First-principles data

crystal  symmetry  theory  electron density of states mass [m_e]  effective density of conduction states at 300 K [per cm³]  distance to the next conduction band [eV]  hole mass [m_e]  hole density of states mass [m_e]  effective density of valence states at 300 K [per cm³]
C30H38O6  P-1, triclinic  r²SCAN+rVV10  5.4  3.2e+20  1.23  4.8  7.6  5.2e+20
ordered Sr0.5Ca0.5CO3  Pmc21, orthorhombic  r²SCAN  1.3  3.7e+19  0.08  4.5  8.1  5.8e+20